Calculated properties

Hf2Ni/InAlAs2(001) interface by DFT (r2SCAN) -> interface energy 0.04 J/m²